Ca-Zr-Bi compound CaZrBi2 (R-3m, No. 166), +1.2% uniaxial strain along [1-100]
functional: PBEsol
density of states within about 0.2 eV of the Fermi energy: 0.277 states/eV per atom
mean Fermi speed: 5.722 10⁵ m/s
energy relative to the unstrained structure: 0.664 meV/atom
uniaxial tensile stress (negative in compression): 0.605 GPa

BaHgZn2Ga (Imm2), at 2 GPa
functional: r2SCAN+SOC
atomic volume: 23 A^3/atom